Simulation summary

According to r2SCAN, orthorhombic CaLa2Zn4Si4 (Immm, No. 71) has an average partial charge on calcium by Bader partitioning of 1.39 e, an average partial charge on lanthanum by Bader partitioning of 1.45 e, an average partial charge on zinc by Bader partitioning of -0.20 e and an average partial charge on silicon by Bader partitioning of -0.87 e.
At the r2SCAN level, rhombohedral Li5CuF8 (R-3m, No. 166) shows an average partial charge on lithium by Bader partitioning of 0.91 e, an average partial charge on copper by Bader partitioning of 1.74 e and an average partial charge on fluorine by Bader partitioning of -0.79 e.
At the r2SCAN level, HfPdCuAl (F-43m) shows an average partial charge on hafnium by Bader partitioning of 1.63 e, an average partial charge on palladium by Bader partitioning of -1.88 e, an average partial charge on copper by Bader partitioning of -0.86 e and an average partial charge on aluminum by Bader partitioning of 1.11 e.
At the r2SCAN level, monoclinic Ni6Zn5Al (P2/m, No. 10) shows an average partial charge on nickel by Bader partitioning of -0.47 e, an average partial charge on zinc by Bader partitioning of 0.20 e and an average partial charge on aluminum by Bader partitioning of 1.84 e.
At the r2SCAN level, monoclinic Li5SbO5 (C2/m, No. 12) shows an average partial charge on lithium by Bader partitioning of 0.89 e, an average partial charge on antimony by Bader partitioning of 3.07 e and an average partial charge on oxygen by Bader partitioning of -1.51 e.
According to r2SCAN, orthorhombic LiScSiO4 (Pnma, No. 62) has an average partial charge on lithium by Bader partitioning of 0.91 e, an average partial charge on scandium by Bader partitioning of 2.17 e, an average partial charge on silicon by Bader partitioning of 3.30 e and an average partial charge on oxygen by Bader partitioning of -1.59 e.
According to r2SCAN, YNi4B2 (P42/mnm) has an average partial charge on yttrium by Bader partitioning of 1.72 e, an average partial charge on nickel by Bader partitioning of -0.15 e and an average partial charge on boron by Bader partitioning of -0.55 e.
According to r2SCAN, TaMn2Pt (P4/mmm) has an average partial charge on tantalum by Bader partitioning of 0.87 e, an average partial charge on manganese by Bader partitioning of 0.36 e and an average partial charge on platinum by Bader partitioning of -1.58 e.
According to r2SCAN, trigonal Tl3Ca2HgF9 (P-3m1, No. 164) has an average partial charge on thallium by Bader partitioning of 0.88 e, an average partial charge on calcium by Bader partitioning of 1.66 e, an average partial charge on mercury by Bader partitioning of 1.32 e and an average partial charge on fluorine by Bader partitioning of -0.81 e.
According to r2SCAN, orthorhombic Y2CoRhZn (Imm2, No. 44) has an average partial charge on yttrium by Bader partitioning of 1.55 e, an average partial charge on cobalt by Bader partitioning of -1.00 e, an average partial charge on rhodium by Bader partitioning of -1.66 e and an average partial charge on zinc by Bader partitioning of -0.44 e.
At the r2SCAN level, hexagonal LaNb6Sn6 (P6/mmm, No. 191) shows an average partial charge on lanthanum by Bader partitioning of 1.35 e, an average partial charge on niobium by Bader partitioning of 0.48 e and an average partial charge on tin by Bader partitioning of -0.71 e.
According to r2SCAN, Y4AlGe3 (Pmm2) has an average partial charge on yttrium by Bader partitioning of 1.52 e, an average partial charge on aluminum by Bader partitioning of -0.68 e and an average partial charge on germanium by Bader partitioning of -1.80 e.
According to r²SCAN+rVV10, tetragonal NaLa5Se8 (I-4, No. 82) has an average partial charge on sodium by Bader partitioning of 0.86 e, an average partial charge on lanthanum by Bader partitioning of 1.82 e and an average partial charge on selenium by Bader partitioning of -1.25 e.
At the r2SCAN level, monoclinic KAu(N3)4 (C2/c, No. 15) shows an average partial charge on potassium by Bader partitioning of 0.91 e, an average partial charge on gold by Bader partitioning of 0.98 e and an average partial charge on nitrogen by Bader partitioning of -0.16 e.
According to r2SCAN, tetragonal Ba2In7Ga (P-4m2, No. 115) has an average partial charge on barium by Bader partitioning of 1.27 e, an average partial charge on indium by Bader partitioning of -0.31 e and an average partial charge on gallium by Bader partitioning of -0.36 e.
According to r2SCAN, monoclinic neodymium aluminum borate (C2/c, No. 15) has an average partial charge on neodymium by Bader partitioning of 2.29 e, an average partial charge on aluminum by Bader partitioning of 2.61 e, an average partial charge on boron by Bader partitioning of 2.43 e and an average partial charge on oxygen by Bader partitioning of -1.65 e.
According to r2SCAN, monoclinic ZnAuF6 (P2_1/c, No. 14) has an average partial charge on zinc by Bader partitioning of 1.59 e, an average partial charge on gold by Bader partitioning of 1.93 e and an average partial charge on fluorine by Bader partitioning of -0.59 e.
According to r2SCAN, CaAuO2 (C2/m) has an average partial charge on calcium by Bader partitioning of 1.60 e, an average partial charge on gold by Bader partitioning of 0.70 e and an average partial charge on oxygen by Bader partitioning of -1.15 e.
At the r2SCAN level, tetragonal Sc12In3Al (P4/mmm, No. 123) shows an average partial charge on indium by Bader partitioning of -2.42 e and an average partial charge on aluminum by Bader partitioning of -2.40 e.
At the r2SCAN level, tetragonal YSc2Ru3 (P4/mmm, No. 123) shows an average partial charge on yttrium by Bader partitioning of 1.45 e, an average partial charge on scandium by Bader partitioning of 1.49 e and an average partial charge on ruthenium by Bader partitioning of -1.48 e.
According to r2SCAN, Gd3Ru4Si12 (Cmce) has an average partial charge on gadolinium by Bader partitioning of 1.59 e, an average partial charge on ruthenium by Bader partitioning of -1.06 e and an average partial charge on silicon by Bader partitioning of -0.04 e.
At the r²SCAN+rVV10 level, trigonal Hg5SeS4 (P3m1, No. 156) shows an average partial charge on mercury by Bader partitioning of 0.56 e, an average partial charge on selenium by Bader partitioning of -0.44 e and an average partial charge on sulfur by Bader partitioning of -0.59 e.
According to r²SCAN+U, triclinic ZnMnP2O7 (P-1, No. 2) has an average partial charge on zinc by Bader partitioning of 1.48 e, an average partial charge on manganese by Bader partitioning of 1.61 e, an average partial charge on phosphorus by Bader partitioning of 3.90 e and an average partial charge on oxygen by Bader partitioning of -1.55 e.
At the r2SCAN level, tetragonal Ca2ScNi7P3 (I-4m2, No. 119) shows an average partial charge on calcium by Bader partitioning of 1.38 e, an average partial charge on scandium by Bader partitioning of 1.53 e, an average partial charge on nickel by Bader partitioning of -0.26 e and an average partial charge on phosphorus by Bader partitioning of -0.81 e.